{"compound": "elemental manganese", "space_group": "Cmcm, orthorhombic", "system": "neutral point defect B_{i}, 24-atom cell", "method": "PBEsol", "maximum change in position of a host atom [Å]": 0.409}
{"compound": "Gd6BiO12", "space_group": "R-3, rhombohedral", "system": "neutral point defect Cu_{i}, 38-atom cell", "method": "PBEsol", "maximum change in position of a host atom [Å]": 0.142}
{"compound": "Hf4Nb2Al3C3", "space_group": "C2/c, monoclinic", "system": "neutral point defect C_{i}, 24-atom cell", "method": "r2SCAN", "remark": "doubtful: the cell, or its vacuum, may be too small for this result", "maximum change in position of a host atom [Å]": 1.463}
{"compound": "YCu11Zn", "space_group": "P-1", "system": "neutral B interstitial, 26-atom cell", "method": "r2SCAN", "maximum change in position of a host atom [Å]": 0.169}
{"compound": "beta-HCoO2", "system": "neutral point defect V_{O}, 64-atom cell", "method": "r2SCAN", "maximum change in position of a host atom [Å]": 0.209}
{"compound": "Hf3NbC4", "space_group": "Cmmm, orthorhombic", "system": "neutral point defect C_{i}, 32-atom cell", "method": "r2SCAN", "maximum change in position of a host atom [Å]": 0.463}
{"compound": "Zr2TiN", "space_group": "Immm, orthorhombic", "system": "neutral point defect C_{i}, 36-atom cell", "method": "r2SCAN", "maximum change in position of a host atom [Å]": 0.246}
{"compound": "tungsten diarsenide", "space_group": "C2/m, monoclinic", "system": "neutral point defect W_{i}, 36-atom cell", "method": "r2SCAN", "maximum change in position of a host atom [Å]": 0.345}
{"compound": "AuInO2", "space_group": "R-3m, rhombohedral", "system": "neutral point defect Au_{i}, 28-atom cell", "method": "r2SCAN", "maximum change in position of a host atom [Å]": 1.225}
{"compound": "SrPt4Ga2", "space_group": "P42/mnm", "system": "neutral B interstitial, 28-atom cell", "method": "r2SCAN", "maximum change in position of a host atom [Å]": 0.414}
{"compound": "TlIn4I5", "space_group": "Immm, orthorhombic", "system": "neutral point defect Cu_{i}, 30-atom cell", "method": "r2SCAN", "maximum change in position of a host atom [Å]": 0.432}
{"compound": "Sr2MnSi2O7 melilite", "system": "neutral point defect Cu_{i}, 48-atom cell", "method": "HSE06", "maximum change in position of a host atom [Å]": 0.680}
{"compound": "LaY4Se5", "space_group": "R-3m, rhombohedral", "system": "neutral point defect Se_{i}, 30-atom cell", "method": "r2SCAN", "maximum change in position of a host atom [Å]": 1.448}
{"compound": "La2ZnGa2", "space_group": "C2/m", "system": "neutral Ga vacancy (9-fold site), 30-atom cell", "method": "r2SCAN", "maximum change in position of a host atom [Å]": 0.157}
{"compound": "Co5Se8", "space_group": "I-4m2", "system": "neutral H interstitial, 26-atom cell", "method": "r2SCAN", "maximum change in position of a host atom [Å]": 0.143}
{"compound": "Ag9Cu", "space_group": "Pmmm, orthorhombic", "system": "neutral point defect B_{i}, 40-atom cell", "method": "r2SCAN", "maximum change in position of a host atom [Å]": 0.240}
{"compound": "AuSnSb", "space_group": "F-43m, cubic", "system": "neutral point defect Cu_{i}, 24-atom cell", "method": "r2SCAN", "maximum change in position of a host atom [Å]": 0.120}
{"compound": "Mg15Sb", "space_group": "P-6m2", "system": "neutral Ar interstitial, 48-atom cell", "method": "r2SCAN", "maximum change in position of a host atom [Å]": 0.621}
{"compound": "Ca2Au4AgGa3", "space_group": "P-4m2, tetragonal", "system": "neutral point defect Ga_{i}, 30-atom cell", "method": "r2SCAN", "maximum change in position of a host atom [Å]": 1.493}
{"compound": "Hf5CrN6", "space_group": "P2/m, monoclinic", "system": "neutral point defect N_{i}, 24-atom cell", "method": "PBEsol", "maximum change in position of a host atom [Å]": 0.673}
{"compound": "Y6VO12", "space_group": "R-3, rhombohedral", "system": "neutral point defect Li_{i}, 38-atom cell", "method": "r2SCAN", "maximum change in position of a host atom [Å]": 0.266}
{"compound": "MgNi4Zn", "space_group": "F-43m", "system": "neutral B interstitial, 24-atom cell", "method": "r2SCAN", "maximum change in position of a host atom [Å]": 1.429}
{"compound": "La6ZrO12", "space_group": "R-3, rhombohedral", "system": "neutral point defect Cu_{i}, 38-atom cell", "method": "r2SCAN", "maximum change in position of a host atom [Å]": 0.831}
{"compound": "La5Pb3S", "space_group": "P63/mcm, hexagonal", "system": "neutral point defect N_{i}, 36-atom cell", "method": "r2SCAN", "maximum change in position of a host atom [Å]": 0.198}